BaCaAu2Sb2 in P-3m1, no. 164; r2SCAN+rVV10; elastic constant (C11): 138 GPa; elastic constant (C12): 58.1 GPa; elastic constant (C13): 26.6 GPa; elastic constant (C33): 65.1 GPa; elastic constant (C44): 27.7 GPa; elastic constant (C14): 8.7 GPa
Sr6Te5 in C2/m; r2SCAN+rVV10; elastic constant (C44): 24.6 GPa; elastic constant (C55): 25.6 GPa; elastic constant (C66): 19.5 GPa; elastic constant (C15): -7.9 GPa; elastic constant (C25): 7.2 GPa; elastic constant (C35): -0.1 GPa
RbDy2CuSe4 in Cmcm; r2SCAN+rVV10; elastic constant (C11): 108 GPa; elastic constant (C12): 35.6 GPa; elastic constant (C13): 25.9 GPa; elastic constant (C22): 77.3 GPa; elastic constant (C23): 37.9 GPa; elastic constant (C33): 95.2 GPa
MgGa2Te2Se2 in P1; r2SCAN+rVV10; elastic constant (C24): -6.8 GPa; elastic constant (C25): 2.0 GPa; elastic constant (C26): 1.2 GPa; elastic constant (C34): -5.7 GPa; elastic constant (C35): 0.0 GPa; elastic constant (C36): -0.3 GPa
La2Al2Si in Cmcm, no. 63; r²SCAN; elastic constant (C44): 46.1 GPa; elastic constant (C55): 64.8 GPa; elastic constant (C66): 44.8 GPa
V5Ge3B in P63/mcm, no. 193; r²SCAN; elastic constant (C11): 287 GPa; elastic constant (C12): 45.0 GPa; elastic constant (C13): 62.6 GPa; elastic constant (C33): 324 GPa; elastic constant (C44): 138 GPa
NaCdSb in Pnma, no. 62; r2SCAN+rVV10; elastic constant (C44): 20.5 GPa; elastic constant (C55): 18.4 GPa; elastic constant (C66): 8.7 GPa
Cu8O7 in I-4m2; r²SCAN; elastic constant (C11): 211 GPa; elastic constant (C12): 58.8 GPa; elastic constant (C13): 109 GPa; elastic constant (C33): 305 GPa; elastic constant (C44): 10.0 GPa; elastic constant (C66): 4.7 GPa
Na2Li3FeO4 in Pnnm, no. 58; r2SCAN+U; elastic constant (C44): 37.3 GPa; elastic constant (C55): 61.2 GPa; elastic constant (C66): 44.8 GPa
PrRu2Si2 in I4/mmm, no. 139; r²SCAN; elastic constant (C11): 276 GPa; elastic constant (C12): 116 GPa; elastic constant (C13): 76.4 GPa; elastic constant (C33): 180 GPa; elastic constant (C44): 82.8 GPa; elastic constant (C66): 121 GPa
Bi3InSe6 in R3m, no. 160; r2SCAN+rVV10; elastic constant (C11): 75.9 GPa; elastic constant (C12): 38.0 GPa; elastic constant (C13): 19.1 GPa; elastic constant (C33): 36.1 GPa; elastic constant (C44): 12.6 GPa; elastic constant (C14): 1.2 GPa
Mg2ScTaO6 in R3, no. 146; r²SCAN; elastic constant (C11): 314 GPa; elastic constant (C12): 126 GPa; elastic constant (C13): 101 GPa; elastic constant (C33): 281 GPa; elastic constant (C44): 94.3 GPa; elastic constant (C14): 8.1 GPa
Ca2MgIr2Al in Ibam, no. 72; r²SCAN; elastic constant (C11): 115 GPa; elastic constant (C12): 55.7 GPa; elastic constant (C13): 40.9 GPa; elastic constant (C22): 105 GPa; elastic constant (C23): 57.3 GPa; elastic constant (C33): 116 GPa
LaAl2B28 in P1, no. 1; r²SCAN; elastic constant (C24): 13.8 GPa; elastic constant (C25): -8.8 GPa; elastic constant (C26): 23.4 GPa; elastic constant (C34): 5.6 GPa; elastic constant (C35): -17.2 GPa; elastic constant (C36): -3.8 GPa
HfAg in P4/nmm; r²SCAN; elastic constant (C11): 173 GPa; elastic constant (C12): 104 GPa; elastic constant (C13): 107 GPa; elastic constant (C33): 160 GPa; elastic constant (C44): 74.9 GPa; elastic constant (C66): 85.6 GPa
Co3(SeO3)3·H2O in P-1; r2SCAN+U; elastic constant (C11): 101 GPa; elastic constant (C12): 28.6 GPa; elastic constant (C13): 28.1 GPa; elastic constant (C22): 57.1 GPa; elastic constant (C23): 27.2 GPa; elastic constant (C33): 68.7 GPa